Computed values

compound & symmetry & method & remark & ΔE$_{mix}$ vs. Pmm2 Ca$_{4}$Au$_{3}$Zn and Pmm2 Ca$_{4}$Pd$_{3}$Zn [meV/atom] \\
\hline
Au$_{5}$Ca$_{8}$PdZn$_{2}$ & Fmm2 & HSE06 & doubtful: it includes the strain energy of another functional's geometry & -0.548 \\